According to r2SCAN+rVV10, the band of the antisymmetric Hf-O stretch of OH bonded to two Hf (the lower in wavenumber of 2 such; one mode per cell) at the reacting site before the step O-HfCl3* + H2O → O-HfCl2(OH)* + HCl (earlier: HfCl4 binds at O-H and loses Cl as HCl) on amorphous HfO2 with 6.7 OH per nm² (1.2 nm² cell) (remark: one small patch, and a learned potential made the glass) has a mean internuclear distance r of the bonds taking part in the stretch of 2.122 Å and a k_∥ (Cartesian, interatomic, along the bond) of 8.2 eV/Å².
At the PBEsol on HSE06 geometries level, Al on Si's site next to S on O's site in α-quartz SiO2 [P3221] (charge 0, spin 1/2, about C1 symmetry, nucleus: Si with 3 O at 1.59 to 1.60 Å and 1 S at 2.12 Å, 2.12 Å from the atom with the most spin) shows a ∫(ρ↑ − ρ↓) dV over the atom's Voronoi cell of 0.007 electrons.